Simulation summary

formula & space group & functional & mean density of states in a window of roughly ±0.4 eV centred on E_F [states/eV per atom] \\
\hline
SrAg4Hg & P-6m2 & DFT (LDA) & 0.366 \\